PET-MAD-S 1.6 (machine-learned potential) run on Sc2In3AlN6 (Amm2) finished: ΔH_f = -0.85 eV per atom
MACE-MPA-0 (machine-learned potential) run on cubic CaTiO3 (#221) (remark: without LO-TO splitting) finished: ω_max(Γ) = 562 cm-1